Er3Rh3Ga8 (space group Immm) | r2SCAN meta-GGA | minimum over directions of the phonon-limited resistivity ρ at 300 K (r2SCAN, with SOC correction if any): 47.61 uOhm cm
Pr3O4Br (space group Cmcm) | Boltzmann equation in r²SCAN | off-diagonal fraction κ_OD/κ_L at 300 K (BTE, r2SCAN): 5.20 % | anisotropy factor κ_lat(max)/κ_lat(min) at T = 300 K from the BTE with the r2SCAN meta-GGA: 2.03 | smallest principal value of the lattice thermal conductivity tensor at 300 K from the Boltzmann transport equation with r²SCAN: 2.76 W m-1 K-1 | mean ratio of phonon line width to phonon frequency at 300 K (DFT-BTE, r2SCAN): 1.84 % | average κ_L at 300 K (BTE, r2SCAN): 4.31 W m-1 K-1 | average lattice thermal conductivity at 300 K for a grain size of 50 nm (r2SCAN): 3.1 W m-1 K-1
Cd2GeO4 (cadmium orthogermanate) (space group R-3) | harmonic phonons in HSE06 (as a correction to r²SCAN's) (remark: relaxed again to a volume 11% larger than its try's) | per-axis RMS thermal displacement of O atoms at 298 K from HSE06: 0.130 angstrom | average O phonon frequency (HSE06): 442 cm-1
NiCoV4O12 (space group C2) | r²SCAN+U | mass density: 3.58 g/cm^3 | E_compound − E_competing phases: -1 meV/atom